When holmium orthoferrite (HoFeO3) (600 K) is calculated with r2SCAN+U, the κL along a is 2.8 W/mK, the b-axis lattice thermal conductivity is 2.7 W/mK and the LTC along the c-axis is 2.9 W/mK. We ran r2SCAN+SOC on p-type transport in silver ditungstate [P-1, no. 2] and found that its maximum power factor per unit relaxation time (PF/τ) at 300 K is 10 ×10¹⁰ W/(m K² s), its maximum power factor per unit relaxation time (PF/τ) at 600 K is 12 ×10¹⁰ W/(m K² s) and its maximum power factor per unit relaxation time (PF/τ) at 900 K is 13 ×10¹⁰ W/(m K² s).